DFT results

Q: What does WC give for CaLa (P4/nmm) (remark: doubtful)?
A: The mean Fermi velocity ⟨v_F⟩ is 1.753 10⁵ m/s.

Q: What does HSE06 give for CaRu2GeAs (I4mm) (remark: without LO-TO splitting)?
A: The highest optical phonon frequency at Γ is 292 cm^-1.